Calculated properties

amorphous oxide with a metal composition of In:Ga:Zn = 10:1:1, hydroxyl's H at interstitial H (charge -1; with two electrons trapped on metals)
functional: HSE06 on r²SCAN geometries
remark: such values missed their lab check, which had only other elements; a learned potential made the glass; most sites may ionize in a larger cell; some sites aren't minima in HSE06; most sites include a lasting rearrangement of the glass; most sites are probably less stable than at charge +1
site-averaged ²H NMR quadrupolar coupling magnitude C_Q (30 sites): 0.245 MHz
lower end of the range of ²H C_Q magnitudes at 30 sites: 0.155 MHz
unsigned quadrupolar coupling C_Q of the ²H nucleus, greatest value among 30 sites: 0.293 MHz
SD (1σ) of abs(C_Q) for ²H over 30 sites: 0.036 MHz
²H NQCC magnitude abs(C_Q), averaged over the 7 sites where its O is bonded to 2 In: 0.227 MHz
²H C_Q magnitude (mean of the 3 sites on O bonded to 2 In and 1 Ga): 0.232 MHz